Computed values

AlMo₄S₈ (No. 160) was studied in r²SCAN, where its density-of-states mass of conduction electrons equals 3.9 m_e, its NC (300 K) equals 2e+20 cm⁻³, its separation between the lowest conduction band and the next one of the same spin equals 1.21 eV, its separation between the spin-up and spin-down conduction band minima equals 1.05 eV, its hole mass equals 4.7 m_e and its mdh* equals 5.1 m_e.